DFT results

Formula; Symmetry; Method; Onset of direct absorption at 1 per μm [eV]; Calculated onset above band gap [eV]; Onset of direct absorption at 10 per μm [eV]; Direct absorption at 589 nm [per μm]; Efficiency of an ideal solar cell 0.5 μm thick by direct absorption [%]
ThCs₂Br₆; P3̄m1, #164; r2SCAN+rVV10 shifted to the HSE06 gap; 5.43; 0.18; 5.49; 0.00; 0.0
TlAsO3; R-3; r2SCAN+rVV10 shifted to the HSE06 gap; 3.54; 0.49; 4.20; 0.00; 0.9
YRbCs₂F₆; P1̄, #2; r2SCAN shifted to the HSE06 gap; 8.65; 0.20; 9.66; 0.00; 0.0
IrLaLi₂H₈; P3̄, #147; r2SCAN shifted to the HSE06 gap; 3.44; 0.48; 3.46; 0.00; 1.3